Computed values

Crystal  Space group  Theory  Remark  Net moment [μB/atom]  experiment
InPd2Tm  Fm-3m, no. 225  DFT-r2SCAN  4f moments left out  0.0  -
AuFe3N  Pm-3m, no. 221  DFT-r2SCAN  -  1.6  -
CaTi3O  Cmcm  DFT-r2SCAN  the magnetic order is undecided  0.0  -
SrPdF<sub>5</sub>  C2/c, No. 15  r²SCAN+rVV10  -  0.0  -
MgHg15Be16Te32  I-4  HSEsol  -  0.0  -
eitelite Na<sub>2</sub>Mg(CO<sub>3</sub>)<sub>2</sub>  -  r²SCAN+rVV10  -  0.0  -
Lu<sub>7</sub>HfNb<sub>8</sub>C<sub>16</sub>  P-1, No. 2  DFT-r2SCAN  -  0.0  -
Li<sub>10</sub>BaMg<sub>2</sub>  Fmmm, No. 69  r²SCAN+rVV10  -  0.0  -
Y<sub>3</sub>Fe<sub>5</sub>O<sub>12</sub> (YIG)  Ia-3d, No. 230  r²SCAN+U  -  0.2  saturation moment per atom 0.248 μB (garnet, 0 K)
ZrPdSn  F-43m, No. 216  DFT-r2SCAN  -  0.0  -
In<sub>6</sub>S<sub>7</sub> (hexaindium heptasulfide)  P2<sub>1</sub>/m, No. 11  r²SCAN+rVV10  -  0.0  -
Al<sub>31</sub>Ge<sub>16</sub>BiTe<sub>16</sub>  P2, No. 3  HSEsol  -  0.0  -